Simulation summary

| Compound | Symmetry | System | Method | Atomic volume [Å³ per atom] |
|---|---|---|---|---|
| tetragonal BaCs2GeI6 | P4/mmm, No. 123 | at 1.5 gigapascals | GGA-PBE | 48.9 |
| orthorhombic Nb3TaCN3 | Pmm2, No. 25 | - | PET-OMAD-S (machine-learned potential) | 10.8 |
| monoclinic AlSc2N3 | C2/m, No. 12 | - | r²SCAN | 10.5 |
| zincblende Si0.5Ge0.5 | F-43m, No. 216 | uniaxially strained by -1% along [111] | GFN1-xTB (tight binding) | 23.0 |
| monoclinic Nb2TaCO2 | Cm, No. 8 | - | GGA-PBE | 11.4 |
| hexagonal V4CP2 | P-62m, No. 189 | - | GGA-PBE | 11.9 |
| monoclinic Si3CO8 | C2, No. 5 | - | r²SCAN | 11.5 |
| monoclinic ordered Mg0.5Zn0.5Se0.75Te0.25 | Pm, No. 6 | - | PET-OMAD-S (machine-learned potential) | 25.7 |